DFT results

| Formula | Symmetry | Theory | Result |
|---|---|---|---|
| double perovskite Sr2LuBiO6 | - | HSE | mean atomic volume 14.5 Å3/atom |
| Ca2Cu2Ga | #71 | DFT-LDA | heat of formation -0.30 eV per atom |